Calculated properties

KAg₂AsBr₆ [R3]
functional: r²SCAN+rVV10
volume: 29.4 Å³/atom

Ta₃Mn₂Ru [P4/mmm]
functional: DFT (r2SCAN)
magnetic moment: 0.00 μ_B/atom

YScCo₂Al [Imm2]
functional: DFT (r2SCAN)
heat of formation: -0.30 eV/atom

Sr₂MgIr₄Sb₃ [P-4m2]
functional: DFT (r2SCAN)
average Sr Bader charge: 1.41 e
average Mg Bader charge: 1.56 e
average Ir Bader charge: -1.28 e
average Sb Bader charge: 0.24 e

La₄CoTe [C2/c]
functional: DFT (r2SCAN)
heat of formation: -0.54 eV/atom

Ba₄Sn₂F [I4/mmm]
functional: DFT (r2SCAN)
bare Drude plasma energy: 2.09 eV
smallest eigenvalue of the unscreened plasma frequency tensor: 1.61 eV
lowest plasmon energy: 0.99 eV
energy width of the transparent range above the plasmon: 0.00 eV
solar energy absorption of an opaque layer: 63 %
visible light transmittance of a 10 nm film: 46 %

Cs₂Rb₂CdP₂ [R-3m]
functional: r²SCAN+rVV10 shifted to the HSE06 gap
no(589 nm): 2.50
refractive index for 589 nm light polarised parallel to the c-axis: 3.37

Nb₄SiC₂ [Cmcm]
functional: DFT (r2SCAN)
B0: 239 GPa